When Bi₂Te₃ (C2/m, #12) (under an applied pressure of 0.5 GPa) is calculated with rev-vdW-DF2, the maximum first-shell bond length around bismuth is 3.368 Å and the volumetric change is -1.848 %.
We ran EAM (force field) on Co5Pt2Ni (R3m) (remark: without LO-TO splitting) and found that its highest-frequency Γ mode without LO–TO splitting is 296 1/cm.
When V₆MnCo (Cmmm, #65) is calculated with r²SCAN+rVV10, the DOS near EF (about ±0.4 eV) is 0.838 states/eV per atom.
When Sr₂AlNbO₆ (P4/mmm, #123) (P4/mmm-type order, 33% pairs of dissimilar atoms) is calculated with HSE, the crystallographic density Dx is 5.427 g/cm3 and the average nearest-neighbor distance is 2.080 Å.